Calculated properties

2H-MoSe$_2$ in #194, $\mathrm{Li_{Mo}}$, 1 in 8 / rVV10 (remark: doubtful: the moment doesn't fit the electron count, so bands are partly filled on this k-mesh) / net magnetic moment of the simulation cell (spin only): 1.395 Bohr magnetons / highest spin magnetic moment among all atomic sites: 0.284 Bohr magnetons
anti-ReO3 Cu$_3$N, $\mathrm{Ti_{Cu}}$, 1 in 24 / DFT-PBEsol (remark: doubtful: the cell isn't fully relaxed) / net magnetic moment of the simulation cell (spin only): 0.199 Bohr magnetons / highest spin magnetic moment among all atomic sites: 0.075 Bohr magnetons
rhombohedral SrNi$_4$O$_8$ in #166, $\mathrm{N_{Ni}}$ (site 1 of 2), 6.25% N / HSE12s / net magnetic moment of the simulation cell (spin only): 7 Bohr magnetons
monoclinic CsH$_4$MnO$_2$F$_4$ in #15, $\mathrm{V_{H}}$ (q = 0) (site 2 of 2), 24-atom cell / DFT-PBEsol / net magnetic moment of the simulation cell (spin only): 7 Bohr magnetons / highest spin magnetic moment among all atomic sites: 3.627 Bohr magnetons
InAl5As4Sb2 in P3m1, Hg substituting for Al (site 4 of 5), 1 in 20 / vdW-DF2 (remark: doubtful: the moment doesn't fit the electron count, so bands are partly filled on this k-mesh) / net magnetic moment of the simulation cell (spin only): 0.579 Bohr magnetons / highest spin magnetic moment among all atomic sites: 0.045 Bohr magnetons
orthorhombic La$_3$AlO$_6$ in #36, $\mathrm{Br_{O}}$ (site 3 of 4), 1 in 24 / DFT-PBEsol / net magnetic moment of the simulation cell (spin only): 1 Bohr magnetons / highest spin magnetic moment among all atomic sites: 0.065 Bohr magnetons
double perovskite Sr$_2$AlTaO$_6$, $\mathrm{Mn_{Ta}}$, 1 in 4 / MS1 (remark: doubtful: the moment doesn't fit the electron count, so bands are partly filled on this k-mesh) / net magnetic moment of the simulation cell (spin only): 3.549 Bohr magnetons / highest spin magnetic moment among all atomic sites: 2.660 Bohr magnetons
MgCN2 in R-3m, Ta substituting for Mg, 1 in 16 / DFT-r2SCAN / net magnetic moment of the simulation cell (spin only): 3.001 Bohr magnetons / highest spin magnetic moment among all atomic sites: 1.811 Bohr magnetons